Crystal	Space group	Theory	Result
Zn4PSe2I	I-42m, #121	HSE06	theoretical smallest direct gap 2.30 eV; theoretical E_gap with SO coupling 2.15 eV
Bi2SiO5	Cmc21	HSE06	theoretical smallest direct gap 4.02 eV